Calculated properties

InGaZnO4 in the amorphous phase, O atom (bonded to 1 In, 1 Ga and 2 Zn; to 1 In, 1 Ga and 1 Zn without the defect; 3.07 Å from the defect) at interstitial H (charge -1; as H on metal; nearest metals Ga at 1.7 Å, Zn at 1.7 Å, Ga at 3.0 Å, In at 3.3 Å and Ga at 3.4 Å) by HSE06 on r2SCAN geometries (remark: such values missed their lab check; a learned potential made the glass; the structure isn't a minimum in HSE06; usually not the lowest form at this charge) → ¹⁷O quadrupolar coupling constant C_Q -3.34 MHz
reaction CH3OH* + Cl* → CH3O* + HCl* on Ir(111) precovered with 7.8 Cl per nm², cell cross-section 1.03 nm^2 by optB88-vdW//rev-vdW-DF2 (remark: not checked against measurements; the layer rearranges into a higher form than its reference, and a lower one may exist; the search may have missed a lower arrangement of the layer) → reaction energy with each species adsorbed separately 0.98 eV
pristine Mo(110), reaction Mo(NtBu)2(NMe2)2 → Mo(NtBu)(NMe2)2* + NtBu* (Mo(NtBu)2(NMe2)2 = bis(tert-butylimido)bis(dimethylamido)molybdenum) at a full inhibitor layer of ethanol (bound by EtOH → C2H5O* + ½ H2; 5.9 per nm²), simulation cell cross-section 1.54 nm² by optB88-vdW//r2SCAN+rVV10 (remark: not checked against measurements; a structure isn't fully relaxed; from a constrained structure, not a true saddle; the inhibitors move aside, over an unknown barrier) → transition-state energy referenced to the reactants at infinite separation 3.96 eV, activation barrier from the adsorbed state 4.94 eV, ΔETS, inhibited minus uninhibited surface, each at its best site 8.18 eV
Mg_B in free-standing monolayer h-BN by dielectric-dependent range-separated hybrid r2SCAN → ground-state charge for electron chemical potential at midgap -1 e, largest stable q (signed) 1 e, lowest thermodynamically stable charge state -1 e
gas-phase reaction W(OiPr)6 → WH(OiPr)5 + Me2CO by ωB97M-V//PBE0-D3(BJ) (remark: not checked against measurements) → ΔH‡ (298 K), one step 215.3 kJ mol⁻¹, one-step free-energy barrier, ΔG‡, at T = 298 K and p = 1 bar 213 kJ mol⁻¹, one-step free-energy barrier, ΔG‡, at T = 500 K and p = 1 bar 211 kJ mol⁻¹, one-step free-energy barrier, ΔG‡, at T = 700 K and p = 1 bar 208 kJ mol⁻¹
gaseous GaCl(OiPr), name: chloro(isopropoxo)gallium by B2GP-PLYP-D3(BJ)//ωB97X-D3(BJ) (remark: not checked against measurements; the ion is at best metastable) → AIE 7.41 eV
Gd/Nb co-substituted Pca2₁ ZrO2 (Gd on 3.12% of cation sites, Nb on 3.12% of cation sites), unstressed, one Zr30GdNbO64 special quasi-random structure, single-domain, long axis labelled 1, positive 3 along the polarization relative to the fluorite parent phase by r2SCAN+rVV10 (remark: not checked against measurements) → stiffness tensor element c11 362 GPa, stiffness tensor element c22 381 GPa, stiffness tensor element c33 365 GPa, stiffness tensor element c23 124 GPa, stiffness tensor element c13 106 GPa, stiffness tensor element c12 141 GPa
bond-breaking step that turns adsorbed CH3CH2C into adsorbed CH3CHC plus hydrogen adatom on Co/Si-terminated CoSi(100) by rev-vdW-DF2 (remark: this method missed its lab check) → activation energy from the adsorbed reactant 0.73 eV
antipolar orthorhombic (Pbca) Hf0.5Zr0.5O2 with Y on 6.25% of the cation sites and compensating vacancies on 1.56% of the O sites, clamped to the polar phase's (001) plane at -2% biaxial strain, in its own lowest orientation, one quasi-random Hf15Zr15Y2O63 cell by HSE06 on r2SCAN+rVV10 geometries (remark: not checked against measurements) → theoretical band gap (counting any defect levels) 5.07 eV
reaction GaCl2(OSiH3)(g) + e⁻ → GaCl(OSiH3)⁺(g) + Cl(g) + 2e⁻ by ωB97M-V//ωB97X-D3(BJ) (remark: not checked against measurements) → 0 K thermochemical threshold energy 12.00 eV
vapor-phase oxidative addition (OA) step Ni(CO)3 + H2 → NiH2(CO)3 by transition-state theory with Eckart tunneling on ωB97M-V//ωB97X-D3(BJ) (remark: this method missed its lab check on rates; may be far slower at low pressure) → log10 rate constant (cm3 molecule-1 s-1, 100 °C, high-P limit) -33.9, log10 rate constant (cm3 molecule-1 s-1, 200 °C, high-P limit) -29.2, log10 rate constant (cm3 molecule-1 s-1, 300 °C, high-P limit) -26.1, log10 rate constant (cm3 molecule-1 s-1, 400 °C, high-P limit) -23.9
reactant complex of the gas-phase reaction HfCpCl3 + Si(OCH3)(OSiH3)3 → Hf(CH3O)CpCl2 + SiCl(OSiH3)3, singlet; second reactant: a molecular model of a methoxy group; surface modeled: silica by ωB97M-V//ωB97X-D3(BJ) (remark: not checked against measurements) → enthalpy relative to the separated reactants at 298 K -75.3 kJ mol⁻¹
wurtzite BeO in P63mc, Mg on Be's site, neutral, 1e20 defects/cm³, averaged over directions by PBEsol (partly with r2SCAN force constants) + T-matrix and Boltzmann transport (remark: the same calculation in r2SCAN missed its lab check) → 200 K lattice thermal conductivity 304 W m-1 K-1, 400 K lattice thermal conductivity 162 W m-1 K-1, 600 K lattice thermal conductivity 110 W m-1 K-1
hcp Ru in P63/mmc, Ga migration by the vacancy mechanism, path: the lowest for long-range travel, on Ru's site, paired with a vacancy of Ru by r²SCAN (remark: a rival form or path lies close; the same calculation in PBEsol missed its lab check) → volume of migration, defined as +∂Em/∂p 2.1 Å^3, rate of change of the diffusion barrier with equibiaxial tensile strain in the (001) plane -73 meV/%, minimum strain derivative of the migration barrier over orientations, uniaxial stress along [100] (tensile strain positive) -62 meV/%, maximum strain derivative of the migration barrier over orientations, uniaxial stress along [100] (tensile strain positive) 43 meV/%
nickel monosilicide (NiSi) in No. 62, nitrogen atoms inserted at random interstitial positions, concentration of 12.0 per 100 host sites, no thermal vibrations, isotropic average by r2SCAN + Kubo-Greenwood on PBEsol geometries (remark: not checked against measurements; a cell changed shape, which a film might not allow) → residual electrical resistivity 200 μΩ·cm, residual electrical resistivity normalized by defect concentration 17 μΩ cm per % of sites
Cu(111): cyclo[CH2CH2CH2CHCH]* → cyclo[CH2CH2CHCHCH]* + H* by rev-vdW-DF2 → carbon-hydrogen distance in the activated complex (bond being broken) 1.69 Å, rigid-slab imaginary frequency at the first-order saddle point, given as a positive number 938 1/cm, q_ads(TS), net Bader charge -0.21 e, ΔE_ZPE‡ for the forward reaction -0.20 eV